GaAl4As5 in Imm2, #44
functional: DFT (PBEsol)
mean atomic volume: 22.9 Å³/atom